DFT results

Compound & System & Theory & Remark & Result \\
\hline
reaction RhCp(CO)2* → Rh(cyclo[CCHCHCHCH])(CO)2* + H* on Rh(211) precovered with 7.3 CO per nm² & A = 1.78 nm² & harmonic transition-state theory on r2SCAN+rVV10//rev-vdW-DF2 & the same calculation in rev-vdW-DF2 missed its lab check on clean surfaces' barriers; the barrier may be too high, as the path starts above the reactants' lowest state; the slab's lower magnetic state isn't used; may be too fast, as any rise to the separated fragments isn't counted & decadic logarithm of the forward rate coefficient in s⁻¹ at 200 °C 2.7; decadic logarithm of the forward rate coefficient in s⁻¹ at 300 °C 4.6; decadic logarithm of the forward rate coefficient in s⁻¹ at 400 °C 5.9; log10 of the reactive sticking probability at 300 °C, assuming no blocking by the layer 0.0 \\
dissociation of adsorbed IrH(PF$_3$)$_4$ into adsorbed Ir(PF$_3$)$_4$ and H on PF$_3$-precovered Ir(111) (1.9 PF$_3$ per nm²) & A = 1.61 nm² & harmonic transition-state theory on optB88-vdW//rev-vdW-DF2 & the same calculation in rev-vdW-DF2 missed its lab check on clean surfaces' barriers; an adsorbed state may be short-lived; only a state on top of the layer, and a chemisorbed one may have been missed; no saddle, as the path falls straight to the products; may be too fast, as any rise to the separated fragments isn't counted; further bonds break past the saddle & decadic logarithm of the forward rate coefficient in s⁻¹ at 200 °C 9.0; decadic logarithm of the forward rate coefficient in s⁻¹ at 300 °C 9.4; decadic logarithm of the forward rate coefficient in s⁻¹ at 400 °C 9.6 \\
Mo–(CH$_3$)$_3$CN bond scission step Mo((CH$_3$)$_3$CN)2(N(CH$_3$)$_2$)2* → Mo((CH$_3$)$_3$CN)(N(CH$_3$)$_2$)2* + (CH$_3$)$_3$CN* on an Mo(110) surface carrying 14.3 Al atoms nm⁻² & A = 1.75 nm² & harmonic transition-state theory on RPBE//rev-vdW-DF2 & the saddle has no imaginary mode on a rigid slab; may be too fast, as any rise to the separated fragments isn't counted; the reactant is unbound in this method, so this means little & decadic logarithm of the forward rate coefficient in s⁻¹ at 200 °C 4.7; decadic logarithm of the forward rate coefficient in s⁻¹ at 300 °C 6.0; decadic logarithm of the forward rate coefficient in s⁻¹ at 400 °C 6.9 \\
CH$_3$OH* → CH$_3$* + OH* on the Ru(0001) surface with 1.3 (Cp) nm⁻² preadsorbed & A = 1.59 nm² & harmonic transition-state theory on rev-vdW-DF2 & this method missed its lab check on clean surfaces' barriers; a structure isn't fully relaxed; a lower path, on which other bonds change too, may exist & decadic logarithm of the forward rate coefficient in s⁻¹ at 200 °C -0.8; decadic logarithm of the forward rate coefficient in s⁻¹ at 300 °C 1.8; decadic logarithm of the forward rate coefficient in s⁻¹ at 400 °C 3.7; log10 of the reverse reaction rate per site in s⁻¹ at unit coverages and 300 °C -7.1; log10 of the reactive sticking probability at 300 °C, assuming no blocking by the layer -8.8 \\
surface dissociation step CH$_3$CHCC* + * → CH$_3$CCC* + H* on Co/Si-terminated CoSi$_2$(110) & - & harmonic transition-state theory on rev-vdW-DF2 & this method missed its lab check on barriers & decadic logarithm of the forward rate coefficient in s⁻¹ at 200 °C 7.4; decadic logarithm of the forward rate coefficient in s⁻¹ at 300 °C 8.4; decadic logarithm of the forward rate coefficient in s⁻¹ at 400 °C 9.2; log10 of the reverse reaction rate per site in s⁻¹ at unit coverages and 300 °C 7.0 \\